First-principles data

formula; system; theory; remark; result
In-Zn-O in the amorphous phase (In:Zn at. ratio 1:5); "O atom (bonded to 1 In and 3 Zn; 3.01 Å from the defect) at an O vacancy holding one H (charge +1; as H on metal; the missing O was bonded to 1 In and 3 Zn; nearest metals In at 2.0 Å, Zn at 2.1 Å, Zn at 2.3 Å, Zn at 3.1 Å and Zn at 3.2 Å)"; HSE06 on r2SCAN geometries; "such values missed their lab check; a learned potential made the glass"; C_Q(¹⁷O) -1.86 MHz
the reaction Rh(acac)3* → Rh(CH3C(O)CHC(CH2)O)(acac)2* + H* on Rh(211) precovered with 1.1 acac per nm²; 1.78 nm² cell, acac: acetylacetonate; harmonic transition-state theory on rev-vdW-DF2; "this method missed its lab check on clean surfaces' barriers; the barrier may be too high, as the path starts above the reactants' lowest state; may be too fast, as any rise to the separated fragments isn't counted"; "log10 of the forward rate constant in s⁻¹ at 200 °C 5.6; log10 of the forward rate constant in s⁻¹ at 300 °C 6.6; log10 of the forward rate constant in s⁻¹ at 400 °C 7.4"